Sc4AsS3 (I4/mmm, no. 139)
functional: r2SCAN
crystallographic density D_x: 3.94 g/cm3
decomposition energy (negative if stable): 8 meV per atom
electronic DOS g(E_F): 0.45 per eV per atom

B-vanadia (C2/c, no. 15)
functional: r2SCAN
electronic dielectric constant: 7.94
minimum optical vibrational frequency: 103 cm^-1
highest zone-centre phonon wavenumber with the longitudinal-optical (LO) correction: 1008 cm^-1
largest principal refractive index: 3.23
largest principal Born effective charge of V: 8.91 e
lab value: V2O5 (Pmmn): electronic permittivity = 4